Calculated properties

Q: What does ωB97X-D3(BJ) give for the gas-phase protolysis Ru(C2H5)Cp(CO)2 + HN(CH3)2 → Ru(N(CH3)2)Cp(CO)2 + C2H6?
A: The Δ‡S at 298 K and 1 bar (singlet PES, referenced to separated reactants) is -177.6 J/(mol K) and the vibrational zero-point component of Δ‡H on the singlet PES referenced to the separated reactants is -11.7 kJ mol⁻¹.

Q: What does ωB97X-D3(BJ) give for the gas-phase reaction Mo(MeCp)(CO)(NO) + cyclo[NHSiH2NHSiH2] → MoH(cyclo[NSiH2NHSiH2])(MeCp)(CO)(NO) (second reactant: a molecular model of a silazane ring of two Si; surface modeled: silicon nitride) (remark: a structure keeps a stray imaginary mode)?
A: The Δ‡S at 298 K and 1 bar (singlet PES, referenced to separated reactants) is -171.4 J/(mol K) and the vibrational zero-point component of Δ‡H on the singlet PES referenced to the separated reactants is -7.9 kJ mol⁻¹.

Task: estimate the ωB97X-D3(BJ) result for the gas-phase abstraction Rh(cod)Cp + H → Rh(cyclo[CH2CH2CHCHCH2CHCHCH])Cp + H2 (cod: 1,5-cyclooctadiene).
Answer: Δ‡S at 298 K and 1 bar (doublet PES, referenced to separated reactants) -94.5 J/(mol K) and vibrational zero-point component of Δ‡H on the doublet PES referenced to the separated reactants -6.6 kJ mol⁻¹

Q: What does ωB97X-D3(BJ) give for the gas-phase reaction Mo(cyclo[CH2CHCHCHCHCHCH])(CO)2 + cyclo[NHSiH2NHSiH2] → MoH(cyclo[CH2CHCHCHCHCHCH])(cyclo[NSiH2NHSiH2])(CO)2 (second reactant: a molecular model of a silazane ring of two Si; surface modeled: silicon nitride) (remark: a structure keeps a stray imaginary mode)?
A: The Δ‡S at 298 K and 1 bar (singlet PES, referenced to separated reactants) is -172.5 J/(mol K) and the vibrational zero-point component of Δ‡H on the singlet PES referenced to the separated reactants is -8.3 kJ mol⁻¹.

Q: What does ωB97X-D3(BJ) give for the gas-phase silylation GeCl4 + Si2H6 → GeCl3SiH3 + SiH3Cl?
A: The Δ‡S at 298 K and 1 bar (singlet PES, referenced to separated reactants) is -158.2 J/(mol K) and the vibrational zero-point component of Δ‡H on the singlet PES referenced to the separated reactants is 7.1 kJ mol⁻¹.

Q: What does ωB97X-D3(BJ) give for ZrF4 + N2H4 → Zr(NH2NH)F3 + HF (gas-phase protonolysis)?
A: The Δ‡S at 298 K and 1 bar (singlet PES, referenced to separated reactants) is -148.4 J/(mol K) and the vibrational zero-point component of Δ‡H on the singlet PES referenced to the separated reactants is 0.8 kJ mol⁻¹.

Q: What does ωB97X-D3(BJ) give for the gas-phase reaction HF + cyclo[OSiH2OSiH2OSiH2] → HOSiH2OSiH2OSiH2F (second reactant: a molecular model of a siloxane ring of three Si; surface modeled: silica)?
A: The Δ‡S at 298 K and 1 bar (singlet PES, referenced to separated reactants) is -128.0 J/(mol K) and the vibrational zero-point component of Δ‡H on the singlet PES referenced to the separated reactants is 2.2 kJ mol⁻¹.

Q: What does ωB97X-D3(BJ) give for the gas-phase reaction CH3CH2OH + cyclo[CH2SiH2CH2SiH2] → CH3CH2OSiH2CH2SiH2CH3 (second reactant: a molecular model of a carbosilane ring of two Si; surface modeled: a low-k organosilicate)?
A: The Δ‡S at 298 K and 1 bar (singlet PES, referenced to separated reactants) is -163.5 J/(mol K) and the vibrational zero-point component of Δ‡H on the singlet PES referenced to the separated reactants is -2.7 kJ mol⁻¹.

Task: estimate the ωB97X-D3(BJ) result for the reaction AlF3(g) + Si2H6(g) → Al(SiH3)F2(g) + SiH3F(g).
Answer: Δ‡S at 298 K and 1 bar (singlet PES, referenced to separated reactants) -153.4 J/(mol K) and vibrational zero-point component of Δ‡H on the singlet PES referenced to the separated reactants 7.4 kJ mol⁻¹

Q: What does ωB97X-D3(BJ) give for the addition reaction VOCl3 + H2O → V(OH)2Cl3 in the gas phase?
A: The Δ‡S at 298 K and 1 bar (singlet PES, referenced to separated reactants) is -147.4 J/(mol K) and the vibrational zero-point component of Δ‡H on the singlet PES referenced to the separated reactants is -0.9 kJ mol⁻¹.

Q: What does ωB97X-D3(BJ) give for the abstraction SiCl4(g) + CH3(g) → SiCl3(g) + CH3Cl(g)?
A: The Δ‡S at 298 K and 1 bar (doublet PES, referenced to separated reactants) is -106.9 J/(mol K) and the vibrational zero-point component of Δ‡H on the doublet PES referenced to the separated reactants is 12.4 kJ mol⁻¹.

Q: What does ωB97X-D3(BJ) give for the gas-phase silylation CoCp2 + SiH4 → Co(SiH3)Cp + CpH?
A: The activation entropy at 298 K and 1 bar (from separated reactants, quartet path) is -116.6 J/(mol K) and the zero-point contribution to the activation enthalpy (from separated reactants, quartet path) is 0.9 kJ/mol.